Q: What does r2SCAN meta-GGA give for Al4La2MgPd3 (space group P-4m2, No. 115)?
A: The real part of the dielectric function at 633 nm is -5.5 and the absorptive part ε2 of the complex permittivity for 633 nm light is 13.

Q: What does r2SCAN meta-GGA give for FeNpRh2 (space group P4/mmm, No. 123)?
A: The real part of the dielectric function at 633 nm is 6.7 and the absorptive part ε2 of the complex permittivity for 633 nm light is 21.